DFT results

[rSCAN] InGa5P6 (space group P1), neutral Ga vacancy (site 4 of 5), 24-atom cell (remark: doubtful): net spin moment of the cell = 0.447 μB, largest spin moment on one atom = 0.091 μB
[DFT (PBEsol)] WMo₂(001) surface (space group Fmmm), thickness t = 20.2 Å: surface energy = 3.17 J/m²
[r2SCAN meta-GGA] Lu3GaO6 (space group R-3), Pb substituting for Ga (site 2 of 2), 1 in 4: substitution energy = 4.76 eV
[r2SCAN meta-GGA] ordered Hf₀.₅Zr₀.₅Si₀.₅Ge₀.₅O₄ (space group I4̄m2): calculated band gap = 5.32 eV
[DFT (PBE)] Hf₄C₃N(112̄0) surface (space group R3̄m), thickness t = 8.1 Å (remark: doubtful: it includes the strain energy of another functional's geometry): surface energy = 3.54 J/m²
[DFT (PBEsol)] B1 scandium antimonide(110) surface, thickness t = 10.2 Å: density of states within about 0.2 eV of the Fermi level = 0.369 states/eV per atom
[DFT-LDA] ordered InTe₀.₅Se₀.₅ (space group Cm), sheet, 1 ML (remark: doubtful: it includes the strain energy of another functional's geometry): formation energy = -0.35 eV per atom
[DFT (PBE)] TiMoGe2Si2 (space group C2), (100) surface, 6.3 Å film: mean distance to the nearest neighbour = 2.559 Å, distance between the film's outermost nuclei = 4.684 Å, shortest distance between two atoms = 2.509 Å
[r2SCAN+D3(BJ)] ZrTiS4 (space group P-3m1), Nb substituting for Zr, 1 in 4: lattice constant a = 3.502 Å, lattice constant c = 11.53 Å, mean distance from the doped site to its 6 nearest neighbours = 2.473 Å, change in volume per atom = -2.601 %
[PET-MAD-S 1.6+D3(BJ) (machine-learned potential)] ordered InSe₀.₅S₀.₅ (space group P3m1): volume = 27.7 Å³ per atom
[PBE+D3(BJ)] MgIn3 (space group I4/mmm), (100) surface, 9.2 Å film (remark: doubtful: it includes the strain energy of another functional's geometry): surface energy = 0.72 J/m²
[DFT (PBEsol)] Ag₃Sn(100) surface (space group Pmmn), thickness t = 7.2 Å: surface energy = 0.80 J/m²
[DFT (PBEsol)] MgCo₃O₄ (space group P2/m), Ni_Co defect (site 1 of 2), 1-in-12 replacement: density of states within about 0.4 eV of the Fermi level = 0.701 states/eV per atom, spin polarisation near the Fermi level = -5.86 %, net spin moment of the cell = 0.670 μB, largest spin moment on one atom = 2.347 μB
[rSCAN] VAu₄(110) surface (space group I4/m), thickness t = 9.2 Å: density of states within about 0.2 eV of the Fermi level = 0.446 states/eV per atom, spin polarisation near the Fermi level = 46.06 %, largest spin moment on one atom = 2.299 μB
[r2SCAN meta-GGA] MgSbSe3, sheet: ionization energy = 6.32 eV
[PBE+D3(BJ)] Janus SnSSe (space group P3m1), sheet, 3 layers: mean distance to the nearest neighbour = 2.639 Å, height between the outermost atoms = 14.92 Å, mean spacing of the layers = 5.921 Å
[DFT (PBEsol)] L10 NiFe (space group P4/mmm), (110) surface, 5.2 Å film: work function = 4.83 eV
[HSE06 hybrid DFT] Ca₂AsCl (space group P3m1), at a (0001) biaxial strain of +1.5%, indices referred to the ordered structure's axes: calculated widest gap near the Fermi level = 2.518 eV, calculated gap between filled and empty levels = 2.518 eV
[r2SCAN meta-GGA] ordered Mg₀.₄Cd₀.₂Hg₀.₄S₀.₄Te₀.₆(010) surface (space group Cm), thickness t = 4.4 Å: ionization energy = 5.90 eV
[MACE-MPA-0 (machine-learned potential)] NdMn₆Si₆ (space group P6/mmm): shear modulus (Hill average) = 77.31 GPa, Young's modulus (Hill average) = 192.3 GPa, elastic constant C11 = 198.0 GPa, elastic constant C12 = 91.41 GPa, elastic constant C13 = 53.18 GPa, elastic constant C33 = 350.4 GPa
[DFT (PBE)] ordered Ge₀.₃₇₅Si₀.₆₂₅ (space group Pm), neutral V_Si defect (site 4 of 5), 32 atoms per supercell: mean outward shift of the defect site's first shell of neighbours = -0.156 Å, largest shift of a host atom = 0.354 Å
[DFT (PBE)] GaIn₂NAs₂ (space group I4̄m2): volume = 22.6 Å³ per atom
[MACE-MPA-0 (machine-learned potential)] ordered GaP₀.₄As₀.₆ (space group R3m): formation energy = -0.38 eV per atom
[r2SCAN meta-GGA] HfTa₂C₃(010) surface (space group Immm), thickness t = 9.0 Å: work function = 3.32 eV
[r2SCAN+D3(BJ)] ZrSn3S8 (space group C2/m), sheet, 2 layers: calculated smallest direct gap = 1.533 eV
[DFT (PBE)] ordered Cd₀.₇₅Zn₀.₂₅Se₀.₂₅S₀.₇₅ (space group Pmm2), N_S defect (next to 3 Cd and 1 Zn), 1-in-12 replacement: lattice constant a = 4.114 Å, lattice constant b = 8.168 Å, lattice constant c = 5.852 Å, mean distance from the doped site to its 4 nearest neighbours = 2.138 Å, change in volume per atom = -2.965 %
[r2SCAN meta-GGA] InAl₂SbAs₂(100) surface (space group Imm2), thickness t = 8.4 Å: calculated band gap = 1.16 eV
[DFT-LDA] orthorhombic MgGeN2 (space group Pna21), (100) surface, 11.0 Å film: electron affinity = 3.55 eV
[DFT-LDA] ordered Hf₀.₅Zr₀.₅N (space group P3̄m1), neutral V_N defect (next to 3 Hf and 3 Zr), 32-atom cell, chemical potentials of the pure elements: formation energy = 4.25 eV
[r2SCAN meta-GGA] CrTiCN (space group R3m), W substituting for Ti, under +2% of biaxial strain in the (0001) plane, 25% W (remark: not the ground state): net spin moment of the cell = 9.661 μB, largest spin moment on one atom = 2.470 μB
[DFT (PBEsol)] CdAgPO₄ (space group Cmcm): volume = 12.4 Å³ per atom
[SCAN] CuPt-ordered GaP₀.₅As₀.₅(112̄0) surface (space group R3m), thickness t = 8.0 Å: ionization energy = 5.41 eV